Simulation summary

Crystal & Space group & Method & Remark & Formation energy [eV per atom] \\
\hline
rhombohedral RbK2ScCl6 & R-3, rhombohedral & PET-OMat-S (machine-learned potential) & - & -2.2 \\
tetragonal HfCuSiP & P4/nmm, tetragonal & r2SCAN & - & -0.7 \\
orthorhombic ordered PbGe1.5Si1.5 & Amm2, orthorhombic & SevenNet-0 (machine-learned potential) & doubtful: it relaxed to a cell whose proportions differ from the given one's by over 8% & 0.3 \\
tetragonal ZnLaSn & I4/mmm, tetragonal & MS-PBEl & doubtful: it includes the strain energy of another functional's geometry & -0.6 \\
monoclinic Mg3Zn3S2Se4 & Cm, monoclinic & r2SCAN & - & -1.2 \\
tetragonal CuAgB2S4 & I-4, tetragonal & PBEsol & - & -0.3 \\
trigonal WV5N3 & P3m1, trigonal & r²SCAN+SOC & - & -0.8 \\
tetragonal Au5Ni & P4/mmm, tetragonal & HSE06 & - & 0.1 \\
monoclinic AlGa3GeO8 & Cm, monoclinic & PBEsol & - & -2.1 \\
tetragonal Li2GeMoN4 & I-4, tetragonal & r2SCAN & doubtful: two programs disagree under PBEsol & -0.6 \\
BaMg3C4N8 & R-3m & WC & doubtful: it includes the strain energy of another functional's geometry & -0.6 \\
rhombohedral NaAlSe2 & R-3m, rhombohedral & PBEsol & - & -1.0 \\